First-principles data

Compound, Space group, Functional, Remark, Electron effective mass [m₀]
P2 S6 Ti1, R3, rVV10, -, 1.70
Hf1 O4 Si1, I4_1md, DFT-PBEsol, doubtful: two programs disagree under PBEsol, 1.30